DFT results

Crystal	Space group	Functional	Result
Zr₂ON₂	P1	r2SCAN + spin-orbit coupling	valence-band spin splitting 5 meV; spin splitting of the conduction band 0.00 meV
C₃₆H₃₆N₂Si₂	P1̄	r2SCAN + spin-orbit coupling	valence-band spin splitting 0.00 meV; coefficient α of the SOC-induced valence-band spin splitting 0.00 eV Å; spin splitting of the conduction band 0.00 meV; spin-splitting coefficient α for conduction electrons 0.00 eV Å
BaSr2(BO3)2	C2/m	r2SCAN + spin-orbit coupling	valence-band spin splitting 0.00 meV; coefficient α of the SOC-induced valence-band spin splitting 0.00 eV Å; spin splitting of the conduction band 0.00 meV; spin-splitting coefficient α for conduction electrons 0.00 eV Å
La₂ZnPtO₆	R3̄	r2SCAN + spin-orbit coupling	valence-band spin splitting 0.00 meV; coefficient α of the SOC-induced valence-band spin splitting 0.00 eV Å; spin splitting of the conduction band 0.00 meV; spin-splitting coefficient α for conduction electrons 0.00 eV Å
Fr₅RbH₆	C2/m	r2SCAN + spin-orbit coupling	valence-band spin splitting 0.00 meV; coefficient α of the SOC-induced valence-band spin splitting 0.00 eV Å; spin splitting of the conduction band 0.00 meV; spin-splitting coefficient α for conduction electrons 0.00 eV Å
C24H34O14	P-1	r2SCAN + spin-orbit coupling	valence-band spin splitting 0.00 meV; coefficient α of the SOC-induced valence-band spin splitting 0.00 eV Å; spin splitting of the conduction band 0.00 meV; spin-splitting coefficient α for conduction electrons 0.00 eV Å
TlRe₃S₄Cl₂	P1̄	r2SCAN + spin-orbit coupling	valence-band spin splitting 0.00 meV; coefficient α of the SOC-induced valence-band spin splitting 0.00 eV Å; spin splitting of the conduction band 0.00 meV; spin-splitting coefficient α for conduction electrons 0.00 eV Å
ordered Sr₁.₅Ca₀.₅NI	Cm	r2SCAN + spin-orbit coupling	valence-band spin splitting 0.00 meV; spin splitting of the conduction band 0.00 meV